Compound & Symmetry & Method & Density of electronic states g(E) within roughly 0.4 eV on either side of the Fermi level [states/eV per atom] & Mixing enthalpy with respect to R3m CaZrSb$_{2}$ and R3m CaHfSb$_{2}$ [meV per atom] \\
\hline
Ca3HfZr2Sb6 & Cm & SG4 & 0.349 & 0.053 \\